DFT results

| Crystal | Space group | Theory | Lowest optical phonon at the zone centre (negative if imaginary) [cm⁻¹] |
|---|---|---|---|
| Sn₂ZnO₃ | P2₁/m, #11 | SevenNet-l3i5 (machine-learned potential) | -41.24 |